Simulation summary

- orthorhombic La4Se3S2O2 [Amm2, orthorhombic]: PW91 CBM effective mass 0.39 m₀